Simulation summary

r2SCAN run on MgCdTe2 in P3m1, (11-20)-oriented surface, 9.2 Å thick finished: surface energy per unit area = 0.29 J/m^2
PBEsol run on KCu3S2 in C2/m, (100)-oriented surface, 6.6 Å thick finished: surface energy per unit area = 0.38 J/m^2
PBE run on vacancy-ordered double perovskite cesium hexachlorotitanate, (111)-oriented surface, 5.9 Å thick (remark: doubtful: it includes the strain energy of another functional's geometry) finished: surface energy per unit area = 0.04 J/m^2
EAM (force field) run on PdNi2 in P-3m1, (10-10)-oriented surface, 4.6 Å thick finished: surface energy per unit area = 1.75 J/m^2